{"compound": "NiUSr₂O₆", "space_group": "No. 225", "method": "PBEsol", "isotropic Poisson ratio (VRH)": 0.337, "isotropic aggregate VP [km s⁻¹]": 5.383, "isotropic aggregate VS [km s⁻¹]": 2.670, "Debye temperature derived from elastic moduli [K]": 376.4}
{"compound": "CdRh₇", "space_group": "No. 225", "method": "PBEsol", "isotropic Poisson ratio (VRH)": 0.282, "isotropic aggregate VP [km s⁻¹]": 5.931, "isotropic aggregate VS [km s⁻¹]": 3.269, "Debye temperature derived from elastic moduli [K]": 449.5}
{"compound": "Pd₄RuTa", "space_group": "No. 216", "system": "lattice parameters set to TaRuNi₄ values", "method": "r2SCAN", "isotropic Poisson ratio (VRH)": 0.349, "isotropic aggregate VP [km s⁻¹]": 7.743, "isotropic aggregate VS [km s⁻¹]": 3.728, "Debye temperature derived from elastic moduli [K]": 545.6}
{"compound": "TiMnIrSn", "space_group": "F-43m", "method": "PBEsol", "isotropic Poisson ratio (VRH)": 0.299, "isotropic aggregate VP [km s⁻¹]": 5.514, "isotropic aggregate VS [km s⁻¹]": 2.951, "Debye temperature derived from elastic moduli [K]": 401.3}
{"compound": "Pd₁₂Mo", "space_group": "No. 204", "method": "PBEsol", "isotropic Poisson ratio (VRH)": 0.364, "isotropic aggregate VP [km s⁻¹]": 4.798, "isotropic aggregate VS [km s⁻¹]": 2.220, "Debye temperature derived from elastic moduli [K]": 301.2}
{"compound": "Nb6MnAl", "space_group": "Pm-3", "method": "PBEsol", "isotropic Poisson ratio (VRH)": 0.316, "isotropic aggregate VP [km s⁻¹]": 6.064, "isotropic aggregate VS [km s⁻¹]": 3.143, "Debye temperature derived from elastic moduli [K]": 412.2}
{"compound": "CoPd3", "space_group": "Cmmm", "method": "PBEsol", "isotropic Poisson ratio (VRH)": 0.327, "isotropic aggregate VP [km s⁻¹]": 5.246, "isotropic aggregate VS [km s⁻¹]": 2.661, "Debye temperature derived from elastic moduli [K]": 370.6}
{"compound": "Ni₂PdPtFe₄", "space_group": "No. 65", "method": "PBEsol", "isotropic Poisson ratio (VRH)": 0.306, "isotropic aggregate VP [km s⁻¹]": 5.594, "isotropic aggregate VS [km s⁻¹]": 2.958, "Debye temperature derived from elastic moduli [K]": 428.9}
{"compound": "CoFe₂B₂", "space_group": "No. 127", "method": "PBEsol", "isotropic Poisson ratio (VRH)": 0.295, "isotropic aggregate VP [km s⁻¹]": 7.550, "isotropic aggregate VS [km s⁻¹]": 4.070, "Debye temperature derived from elastic moduli [K]": 669.2}
{"compound": "CrNaCs₂F₆", "space_group": "No. 225", "method": "HSE06", "isotropic Poisson ratio (VRH)": 0.299, "isotropic aggregate VP [km s⁻¹]": 3.678, "isotropic aggregate VS [km s⁻¹]": 1.970, "Debye temperature derived from elastic moduli [K]": 255.7}
{"compound": "Mo₂Ta", "space_group": "No. 227", "system": "lattice parameters set to TaCr₂ values", "method": "r2SCAN", "isotropic Poisson ratio (VRH)": 0.432, "isotropic aggregate VP [km s⁻¹]": 6.420, "isotropic aggregate VS [km s⁻¹]": 2.214, "Debye temperature derived from elastic moduli [K]": 313.5}
{"compound": "Pd₃Fe", "space_group": "No. 139", "method": "r2SCAN", "isotropic Poisson ratio (VRH)": 0.350, "isotropic aggregate VP [km s⁻¹]": 4.953, "isotropic aggregate VS [km s⁻¹]": 2.377, "Debye temperature derived from elastic moduli [K]": 327.1}
{"compound": "Ga₁₂Mo", "space_group": "No. 204", "method": "PBEsol", "isotropic Poisson ratio (VRH)": 0.270, "isotropic aggregate VP [km s⁻¹]": 4.505, "isotropic aggregate VS [km s⁻¹]": 2.530, "Debye temperature derived from elastic moduli [K]": 328.4}
{"compound": "AlFeGe", "space_group": "No. 62", "method": "PBEsol", "isotropic Poisson ratio (VRH)": 0.272, "isotropic aggregate VP [km s⁻¹]": 6.271, "isotropic aggregate VS [km s⁻¹]": 3.511, "Debye temperature derived from elastic moduli [K]": 495.8}
{"compound": "CuYF₆", "space_group": "No. 148", "method": "r2SCAN", "remark": "doubtful: two programs disagree under PBEsol", "isotropic Poisson ratio (VRH)": 0.130}
{"compound": "vacancy-ordered double perovskite SnCs₂Cl₆", "method": "BLYP", "isotropic Poisson ratio (VRH)": 0.292, "isotropic aggregate VP [km s⁻¹]": 1.999, "isotropic aggregate VS [km s⁻¹]": 1.083, "Debye temperature derived from elastic moduli [K]": 107.8}
{"compound": "MoSi", "space_group": "P213", "method": "r2SCAN", "isotropic Poisson ratio (VRH)": 0.269, "isotropic aggregate VP [km s⁻¹]": 7.352, "isotropic aggregate VS [km s⁻¹]": 4.136, "Debye temperature derived from elastic moduli [K]": 563.6}
{"compound": "Pd₃Ru", "space_group": "No. 221", "method": "PBEsol", "isotropic Poisson ratio (VRH)": 0.317, "isotropic aggregate VP [km s⁻¹]": 5.487, "isotropic aggregate VS [km s⁻¹]": 2.839, "Debye temperature derived from elastic moduli [K]": 390.7}
{"compound": "Nb3Au", "space_group": "Pm-3n", "method": "optB88-vdW", "isotropic Poisson ratio (VRH)": 0.352, "isotropic aggregate VP [km s⁻¹]": 5.001, "isotropic aggregate VS [km s⁻¹]": 2.389, "Debye temperature derived from elastic moduli [K]": 305.4, "measured": "Debye temperature = 280 K (A15, calorimetric)"}
{"compound": "antifluorite K₂O", "method": "r2SCAN", "isotropic Poisson ratio (VRH)": 0.302, "isotropic aggregate VP [km s⁻¹]": 4.638, "isotropic aggregate VS [km s⁻¹]": 2.470, "Debye temperature derived from elastic moduli [K]": 295.6}
{"compound": "CdFe₂Ti", "space_group": "No. 123", "method": "r2SCAN", "remark": "doubtful: it relaxed to a cell whose proportions differ from the given one's by over 8%", "isotropic Poisson ratio (VRH)": 0.324, "isotropic aggregate VP [km s⁻¹]": 4.744, "isotropic aggregate VS [km s⁻¹]": 2.419, "Debye temperature derived from elastic moduli [K]": 326.5}
{"compound": "AlPd₇", "space_group": "No. 225", "method": "PBEsol", "isotropic Poisson ratio (VRH)": 0.359, "isotropic aggregate VP [km s⁻¹]": 5.034, "isotropic aggregate VS [km s⁻¹]": 2.362, "Debye temperature derived from elastic moduli [K]": 325.3}
{"compound": "Ir₂Ta", "space_group": "No. 227", "system": "lattice parameters set to TaCo₂ values", "method": "PBEsol", "isotropic Poisson ratio (VRH)": 0.333, "isotropic aggregate VP [km s⁻¹]": 7.210, "isotropic aggregate VS [km s⁻¹]": 3.611, "Debye temperature derived from elastic moduli [K]": 523.5}
{"compound": "AlWBa₂O₆", "space_group": "No. 225", "method": "PBEsol", "isotropic Poisson ratio (VRH)": 0.264, "isotropic aggregate VP [km s⁻¹]": 6.341, "isotropic aggregate VS [km s⁻¹]": 3.589, "Debye temperature derived from elastic moduli [K]": 514.9}